Computed values

a-GeO2, one HF molecule, diffusion bottleneck in a single cell, its center 1.33 Å from the closest atom of the guest-free glass, closest contact d(H–O) = 1.31 Å | r²SCAN on r²SCAN+rVV10 geometries (remark: not checked against measurements; a learned potential made the glass; the gas reacts beyond the saddle; one of the path's saddles is unconfirmed, so the barrier may be too low) | barrier to permeation (highest point of the easiest path through the glass, relative to the free gas): 0.31 eV | barrier to diffusion (highest point of the easiest path through the glass, relative to the lowest site): 0.80 eV
a-LaAlO3, one Kr atom, at one cell's bottleneck, in a ring of 2 Al, 2 La and 4 O atoms, centred 2.11 Å from the nearest atom of the undisturbed glass, closest contact Kr to O 2.54 Å | r²SCAN+rVV10 (remark: not checked against measurements; a learned potential made the glass; bonds of the glass change; a lower path may be missing) | barrier to permeation (highest point of the easiest path through the glass, relative to the free gas): 4.57 eV | zero-point correction to the barrier to permeation: 0.03 eV
amorphous MgSiO3, one triplet O2 molecule, at one cell's bottleneck, in a ring of 2 Mg, 4 Si and 6 O atoms, centred 2 Å from the nearest atom of the undisturbed glass, closest contact O to O 2.31 Å | rev-vdW-DF2 on r²SCAN+rVV10 geometries (remark: not checked against measurements; a learned potential made the glass; bonds of the glass change; the search can miss sites where the gas takes an electron or reacts; a lower path may be missing) | barrier to permeation (highest point of the easiest path through the glass, relative to the free gas): 2.61 eV | barrier to diffusion (highest point of the easiest path through the glass, relative to the lowest site): 2.31 eV
a-Nb2O5, one triplet O2 molecule, at one cell's bottleneck, in a ring of 8 Nb and 8 O atoms, centred 1.94 Å from the nearest atom of the undisturbed glass, closest contact O to O 2.37 Å | PBE0-D3(BJ) on r²SCAN+rVV10 geometries (remark: not checked against measurements; a learned potential made the glass; bonds of the glass change; the search can miss sites where the gas takes an electron or reacts; a lower path may be missing) | barrier to permeation (highest point of the easiest path through the glass, relative to the free gas): 2.14 eV
a-SnO2, one triplet O2 molecule | r²SCAN+rVV10 (remark: not checked against measurements; a learned potential made the glass; the search can miss sites where the gas takes an electron or reacts; in some cells the gas is partly an ion, which semilocal DFT favours, or some of the gas's spin passes to the glass, or a lower path may be missing, or what the saddle joins is unconfirmed, or the barrier is only a lower bound for its path, or the top is approximate, as no saddle converged, or one of the path's saddles is unconfirmed, so the barrier may be too low) | barrier to permeation (highest point of the easiest path through the glass, relative to the free gas, median over 5 cells): 3.67 eV | barrier to permeation with zero-point energy (highest point of the easiest path through the glass, relative to the free gas, median over 5 cells): 3.73 eV | barrier to diffusion (highest point of the easiest path through the glass, relative to the lowest site, median over 5 cells): 2.68 eV | barrier to diffusion with zero-point energy (highest point of the easiest path through the glass, relative to the lowest site, median over 5 cells): 2.68 eV
a-Na2Si2O5, one H2 molecule, at one cell's bottleneck, in a ring of 2 Na, 5 Si and 7 O atoms, centred 1.1 Å from the nearest atom of the undisturbed glass, closest contact H to O 2.15 Å | rev-vdW-DF2 on r²SCAN+rVV10 geometries (remark: not checked against measurements; a learned potential made the glass; bonds of the glass change; one of the path's saddles is unconfirmed, so the barrier may be too low) | barrier to permeation (highest point of the easiest path through the glass, relative to the free gas): 0.48 eV | barrier to diffusion (highest point of the easiest path through the glass, relative to the lowest site): 0.59 eV
a-ZrSiO4, one Kr atom, at one cell's bottleneck, in a ring of 3 Zr, 2 Si and 5 O atoms, centred 2.14 Å from the nearest atom of the undisturbed glass, closest contact Kr to O 2.56 Å | rev-vdW-DF2 on r²SCAN+rVV10 geometries (remark: not checked against measurements; a learned potential made the glass; bonds of the glass change) | barrier to permeation (highest point of the easiest path through the glass, relative to the free gas): 3.26 eV | barrier to diffusion (highest point of the easiest path through the glass, relative to the lowest site): 2.56 eV
a-Ga2O3, one Ne atom | rev-vdW-DF2 on r²SCAN+rVV10 geometries (remark: not checked against measurements; a learned potential made the glass; in some cells the barrier is only a lower bound for its path, or one of the path's saddles is unconfirmed, so the barrier may be too low, or a lower path may be missing) | barrier to permeation (highest point of the easiest path through the glass, relative to the free gas, median over 5 cells): 2.50 eV | barrier to diffusion (highest point of the easiest path through the glass, relative to the lowest site, median over 5 cells): 2.19 eV
SiBCN glass (H atomic fraction 8%, model stoichiometry Si28B24N54C8H10), one Xe atom, at one cell's bottleneck, in a ring of 5 Si, 4 B, 1 C and 8 N atoms, centred 1.65 Å from the nearest atom of the undisturbed glass, closest contact Xe to H 2.00 Å | r²SCAN on r²SCAN+rVV10 geometries (remark: not checked against measurements; the glass is a bond-switching model) | barrier to permeation (highest point of the easiest path through the glass, relative to the free gas): 2.34 eV | barrier to diffusion (highest point of the easiest path through the glass, relative to the lowest site): 2.12 eV
a-As2Se3, one NO molecule, diffusion bottleneck in a single cell, its center 1.83 Å from the closest atom of the guest-free glass, closest contact d(N–Se) = 2.56 Å | r²SCAN on r²SCAN+rVV10 geometries (remark: not checked against measurements; a learned potential made the glass; the search can miss sites where the gas takes an electron or reacts; a lower path may be missing) | barrier to permeation (highest point of the easiest path through the glass, relative to the free gas): 0.83 eV | barrier to diffusion (highest point of the easiest path through the glass, relative to the lowest site): 0.89 eV
a-MgAl2O4, one Ar atom, at one cell's bottleneck, in a ring of 4 Al, 1 Mg and 5 O atoms, centred 1.36 Å from the nearest atom of the undisturbed glass, closest contact Ar to O 2.37 Å | rev-vdW-DF2 on r²SCAN+rVV10 geometries (remark: not checked against measurements; a learned potential made the glass; bonds of the glass change; a lower path may be missing) | barrier to permeation (highest point of the easiest path through the glass, relative to the free gas): 5.06 eV | barrier to diffusion (highest point of the easiest path through the glass, relative to the lowest site): 2.97 eV
a-CaMgSi2O6, one H2 molecule, at one cell's bottleneck, in a ring of 2 Mg, 3 Si and 5 O atoms, centred 2.01 Å from the nearest atom of the undisturbed glass, closest contact H to O 2.16 Å | rev-vdW-DF2 on r²SCAN+rVV10 geometries (remark: not checked against measurements; a learned potential made the glass; one of the path's saddles is unconfirmed, so the barrier may be too low) | barrier to permeation (highest point of the easiest path through the glass, relative to the free gas): 0.85 eV | barrier to diffusion (highest point of the easiest path through the glass, relative to the lowest site): 0.88 eV